Simulation summary

Q: What does PBEsol on HSE06 geometries give for the vacancy–Zr complex (v(O)–Zr(Si)) in quartz (O2Si) [P3221, No. 154] (charge state +1, total spin 1/2, approximate point group C1) (remark: this charge is never the stable one)?
A: The combined contribution of all oxygen atoms to the net spin magnetisation is 0.28 electrons, the combined contribution of all silicon atoms to the net spin magnetisation is 0.43 electrons and the combined contribution of all zirconium atoms to the net spin magnetisation is 0.28 electrons.

Task: estimate the PBEsol on HSE06 geometries result for a Sn-for-Zr substitution in monoclinic O2Zr (charge state +1, total spin 1/2, approximate point group C1).
Answer: combined contribution of all oxygen atoms to the net spin magnetisation 1.05 electrons, combined contribution of all tin atoms to the net spin magnetisation -0.01 electrons and combined contribution of all zirconium atoms to the net spin magnetisation -0.05 electrons